1. CH3CH2CH2CH3* → CH3CH2CH2CH2* + H* on the Si-terminated CoSi2(111) surface: RPBE//rev-vdW-DF2 (remark: not checked against measurements) ΔE_rxn (species adsorbed separately) 0.10 eV
2. Cu2O(100) surface bearing 5.6 bridging OH groups per nm², representing the native oxide of copper, reaction OH* + Hacac → acac* + H2O (Hacac = acetylacetone (enol)), 1.43 nm² cell: HSE06-D3(BJ)//r2SCAN+rVV10 (remark: not checked against measurements) reaction energy with the products still adsorbed, referenced to the separated reactants -0.20 eV, energy of the separated products relative to the separated reactants -0.27 eV, energy of desorption of the volatile product -0.07 eV
3. SiHCl_ad → SiH_ad + Cl_ad on δ-Ni2Si (100) (Ni-terminated, axes b < a < c): optB88-vdW//rev-vdW-DF2 (remark: not checked against measurements) ΔE_rxn (species adsorbed separately) -0.07 eV
4. reaction Rh(C2H4)(acac)* → Rh(acac)* + C2H4* on Rh(111), acac: acetylacetonate: rev-vdW-DF2 (remark: this method puts whole depositions too far uphill) ΔE_rxn (species adsorbed separately) 0.23 eV
5. surface reaction H2O_ads + I_ads → HI_ads + OH_ads on Si-terminated Mo3Si(110): RPBE//rev-vdW-DF2 (remark: not checked against measurements) ΔE_rxn (species adsorbed separately) 0.64 eV
6. otherwise uncovered Si0.5Ge0.5(001)-2×1, commensurate with the silicon lattice at −2.0% strain, reaction PH* → P* + H* (decomposition of an adsorbed fragment; the group's H moves to a surface Ge atom that is bonded to its site) bridging neighbouring atoms of two dimers in one row (Si and Si), 2.36 nm² cell: rev-vdW-DF2//r2SCAN+rVV10 (remark: not checked against measurements; one random arrangement of the alloy; the reference surface relaxed to a lower form) E_rxn 0.49 eV, ΔE_r (product at best site found) -0.31 eV
7. elementary step NiO(CH2CHCH2)* + * → NiO* + CH2CHCH2* on Ni(111): RPBE//rev-vdW-DF2 (remark: this method puts whole depositions too far uphill) ΔE_rxn (species adsorbed separately) 0.66 eV
8. H/Si(110) (1 H on each first-layer Si), reaction Si-H* + SiCl4 → Si-SiCl3* + HCl, 1.25 nm² cell: r2SCAN+rVV10 (remark: not checked against measurements) reaction energy with the products still adsorbed, referenced to the separated reactants 0.56 eV, energy of the separated products relative to the separated reactants 0.77 eV, energy of desorption of the volatile product 0.22 eV
9. reaction Ru(Me-amd)2* → Ru(Me-amd)* + Me-amd* on Ru(10-11), Me-amd: N,N'-dimethylacetamidinate: r2SCAN+rVV10//rev-vdW-DF2 (remark: this method puts whole depositions too far uphill) ΔE_rxn (species adsorbed separately) -0.02 eV
10. SiOCH model surface of methylated a-SiO2 (2.8 Si-CH3/nm², 1.4 OH/nm²), reaction [C2H3O2]* + Ru(tmm)(CO)3 → [C2H3O2]Ru(tmm)(CO)2* + CO (Ru(tmm)(CO)3 = tricarbonyl(trimethylenemethane)ruthenium) at a full inhibitor layer of acetic acid (bound by AcOH + OH* → C2H3O2* + H2O; 0.7 per nm²), 1.45 nm² cell: ωB97M-V//r2SCAN+rVV10 (remark: not checked against measurements; one patch of a glass that a learned potential made; the slab may have a lower form) reaction energy with the products still adsorbed, referenced to the separated reactants 0.89 eV, energy of the separated products relative to the separated reactants 1.06 eV
11. amorphous Al2O3 with 7.2 OH per nm², carrying the product of O-H* + Ru(tmm)(CO)3 → O-Ru(CO)3(tmm·H)*, reaction Ru(CO)3(tmm·H)* + H2 → Ru(CO)2(tmm·H)(H2)* + CO, 1.11 nm² cell: r2SCAN+rVV10 (remark: not checked against measurements; one patch of a glass that a learned potential made; the precursor's own reaction is doubtful; the slab has a lower form) reaction energy with the products still adsorbed, referenced to the separated reactants 0.93 eV, energy of the separated products relative to the separated reactants 1.15 eV, energy of desorption of the volatile product 0.22 eV
12. clean molybdenum (110) surface, reaction Hf(NMe2)4 → Hf(NMe2)3* + NMe2* (Hf(NMe2)4 = tetrakis(dimethylamido)hafnium), 1.12 nm² cell: RPBE//r2SCAN+rVV10 (remark: not checked against measurements) reaction energy with the products still adsorbed, referenced to the separated reactants -0.17 eV
13. reaction WF* + H* → W* + HF* on Si-terminated tetragonal WSi2(112): rev-vdW-DF2 (remark: this method puts whole depositions too far uphill) ΔE_rxn (species adsorbed separately) 2.58 eV
14. the reaction CH3CH2CH2* → CH3CHCH2* + H* on Si-terminated IrSi(011) (axes b < a < c): r2SCAN+rVV10//rev-vdW-DF2 (remark: not checked against measurements) ΔE_rxn (species adsorbed separately) 0.24 eV
15. hydroxylated m-ZrO2(-111) with 4.5 bridging OH/nm², reaction C6H11O* + H2O → C6H12O + OH* at a full inhibitor layer of 3-hexyne (bound by hexyne + H* → C6H11*; 3.0 per nm²), 1.33 nm² cell: optB88-vdW//r2SCAN+rVV10 (remark: r2SCAN+rVV10 missed its lab check on layers' densities and losses) reaction energy with the products still adsorbed, referenced to the separated reactants -0.28 eV, energy of the separated products relative to the separated reactants 0.84 eV, reaction energy from the separated reactants to the separated products, with the surface annealed 0.67 eV, energy of desorption of the volatile product 1.11 eV
16. β-Si3N4(0001) with Cl and NH coverages of 6.0 and 6.0 nm⁻², reaction Cl* + BuSH → SBu* + HCl (BuSH = butanethiol), 1.50 nm² cell: HSE06-D3(BJ)//r2SCAN+rVV10 (remark: not checked against measurements) reaction energy with the products still adsorbed, referenced to the separated reactants -0.09 eV, energy of the separated products relative to the separated reactants 0.15 eV, energy of desorption of the volatile product 0.24 eV